| Compound | Space group | System | Theory | Result |
|---|---|---|---|---|
| epsilon-indium(II) selenide | - | +2.4% strain applied along the [11-20] axis | rev-vdW-DF2 | energy relative to the unstrained cell 2.532 meV/atom; uniaxial stress, positive in tension 1.077 GPa |
| IrCuO4 | Cmmm, no. 65 | - | HSE12s | net magnetic moment 0.33 μB per atom |
| V3Al | Cmcm, no. 63 | - | vdW-DF-cx | density of states within about 0.2 eV of the Fermi level 0.747 states/eV per atom |
| Au3GeS4 | Pmn2_1, no. 31 | - | PBEsol | volume 20.8 Å³ per atom |